First-principles data

Crystal; Space group; Method; Remark; Result
Cs24Pr7YO24(110) surface; #8; r²SCAN; perhaps lowered by a distortion; surface energy 0.22 J/m2
ordered CuAlTe0.5S1.5; #5; derived from HSE06, and from the study of doping limits (r2SCAN, against HSE06's band edges); -; span between the two doping limits 1.22 eV
Ag4HgSi2S7; Cc; DD-RSH-CAM with spin-orbit coupling; -; calculated band gap 2.49 eV
Li3CuF6; R-3; r2SCAN+U+rVV10; -; "density 3.36 g/cm³; energy above competing phases 12 meV/atom"
Fe3ZrO8; #71; r²SCAN; -; "shear modulus 69 GPa; Young's modulus 180 GPa"
strontium diazenide (SrN2); #139; r2SCAN+rVV10; -; "elongation of the equilibrium shape 1.28; flatness of the equilibrium shape 1; share of the equilibrium shape on its main form of face 72 %; mean surface energy of the equilibrium shape 0.638 J/m²; formation energy of a 5 nm particle -0.640 eV per atom"
DyRhSb; #62; r²SCAN; 4f moments left out; magnetic moment 0.00 μB/atom
BiSb7(PO4)8; #8; rev-vdW-DF2; -; "density 4.61 g/cm³; energy above competing phases 3 meV/atom"